Computed values

At the r2SCAN meta-GGA level, antifluorite Rh2As (remark: without LO-TO splitting) shows a highest zone-center phonon of 243 cm-1.